Formula  Symmetry  System  Theory  Remark  Isotropic component of the aluminum-27 hyperfine interaction [MHz]  Axial hyperfine coupling constant b of ²⁷Al with A∥ = a + 2b [MHz]
alpha-Al2O3  R-3c  P substituting for O, charge 0, spin 1/2, about C2 symmetry, nucleus: Al with 6 O at 1.86 to 1.97 Å, 4.71 Å from the atom with the most spin, mean of 2 alike  r²SCAN on HSE06 geometries  the isotropic part lacks core polarization  12.2  1.37
2H-AlN  -  N self-interstitial, charge +1, spin 1, about Cs symmetry, nucleus: Al with 4 N at 1.84 to 1.90 Å, 1.9 Å from the atom with the most spin  PBEsol on HSE06 geometries  the isotropic part lacks core polarization  26.8  4.70
beta-Ga2O3  C2/m  Al on Ga's site next to a vacancy of Ga, charge -1, spin 1, on the Ga site with 4 O at a mean 1.84 Å and the Ga site with 4 O at a mean 1.84 Å, about C2h symmetry, nucleus: Al with 6 O at 1.91 to 1.98 Å, part of the defect, 3.73 Å from the atom with the most spin  r²SCAN on HSE06 geometries  the isotropic part lacks core polarization  -1.46  0.38
Si2N2O  Cmc21  Al-vacancy pair (Al_{Si}–V_{O}), charge 0, spin 1/2, about C1 symmetry, nucleus: Al with 3 N at 1.79 to 1.80 Å, part of the defect, 3.14 Å from the atom with the most spin  DD-PBE0 on HSE06 geometries  this charge is never the stable one; the isotropic part lacks core polarization  63.9  12.0